DFT results

compound & symmetry & system & method & remark & result \\
\hline
Cs$_2$ZnCl$_2$F$_3$ & No. 65 & - & r²SCAN & - & formation energy per atom -2.20 eV/atom \\
ZnMoN$_2$ & No. 194 & - & AM05 & doubtful: the gap is so narrow that the bands may be inverted & m$_e$* 0.49 m₀ \\
C54 TiGe$_2$ & No. 70 & +1% biaxial strain in the (100) plane & r2SCAN+D3(BJ)-ATM & - & electronic DOS in a window of about ±0.2 eV centered on the Fermi energy 0.345 states/eV per atom; energy difference ΔE with respect to the unstrained lattice 3.047 meV atom⁻¹; direction-averaged in-plane stress σ$_{ip}$ (positive for tension) 2.986 GPa \\
Sr$_2$As$_2$O$_2$Te$_3$ & No. 12 & - & r²SCAN & - & volume per atom 25.7 Å^3/atom \\
Tl$_2$Pb$_2$S$_3$ & No. 12 & - & r2SCAN+rVV10 & without LO-TO splitting & highest-frequency Γ mode without LO–TO splitting 251 cm^-1 \\
HfNb$_2$TaN$_4$ & No. 156 & on the lattice of HfNb2VN4 & MS0 & - & electronic DOS in a window of about ±0.2 eV centered on the Fermi energy 0.168 states/eV per atom \\
Na$_2$HgCl$_4$ & No. 65 & - & LDA & - & one-third of the trace of the high-frequency dielectric tensor 3.170; n$_{avg}$ (long-wavelength limit, mean over directions) 1.781 \\
HfFeIrTl & No. 216 & - & r²SCAN & - & crystallographic density D$_x$ 16.01 g cm⁻³; nearest-neighbor distance averaged over all atoms 2.770 angstrom; a-axis lattice constant 6.397 angstrom; average distance from the Tl site to its 8 nearest neighbors 2.770 angstrom \\